Simulation summary

crystal & space group & theory & remark & energy of mixing from GaN and GaP in the Fm-3m structure [meV/atom] \\
\hline
Ga$_{2}$PN & P4/mmm, no. 123 & DFT-LDA & doubtful: the cell and its end members may not have kept one structure & 408.1 \\
Ga$_{4}$P$_{3}$N & Pm-3m, no. 221 & MACE-MPA-0 (machine-learned potential) & doubtful: the cell and its end members may not have kept one structure & 202.8 \\